Task: estimate the r2SCAN+rVV10 result for SrCu2Al3 in P6/mmm.
Answer: density 4.61 g/cm³, energy above competing phases 19 meV/atom, cohesive energy 3.89 eV/atom and states at Fermi level 0.26 per eV per atom

Task: estimate the DFT-r2SCAN result for trigonal Zr48BO23 in P-31m (no spin).
Answer: density 6.86 g/cm³, cohesive energy 6.70 eV/atom and states at Fermi level 0.394 per eV per atom

Q: What does DFT-r2SCAN give for tetragonal Rh3Hf5 in P4/mmm?
A: The density is 13.63 g/cm³, the energy above competing phases is 5 meV/atom, the cohesive energy is 6.73 eV/atom and the states at Fermi level is 0.66 per eV per atom.

Q: What does DFT-r2SCAN give for NdAuGa3 in I4mm?
A: The density is 9.18 g/cm³, the energy above competing phases is -27 meV/atom and the states at Fermi level is 0.22 per eV per atom.